cubic Er6MgPb in Fm-3m by DFT-r2SCAN (remark: 4f moments left out) -> largest atomic moment 0.23 μB, magnetisation 0.11 T, size of the spin polarisation at Fermi level 4 %, lead of parallel spins over the best other order 6 meV per magnetic atom
MoZnAl2 in I4/mmm by DFT-r2SCAN -> density 6.16 g/cm³, cohesive energy 3.82 eV/atom, states at Fermi level 0.325 per eV per atom
Na5PS4Br2 in Amm2 by DFT-PBEsol -> density 2.41 g/cm³
cubic CaB6 in Pm-3m by DFT-HSE06 -> formation energy -0.4 eV/atom; vs measured: formation enthalpy -28.6 kcal/mol (298 K)